Computed values

Calculations on rhombohedral Fe11 Ir6 La2 (R-3m) with r2SCAN meta-GGA yield a calculated density of 11.48 g/cm3, a decomposition energy (negative if stable) of 184 meV per atom, a cohesion energy of 5.50 eV per atom and a total DOS at the Fermi energy of 0.59 per eV per atom.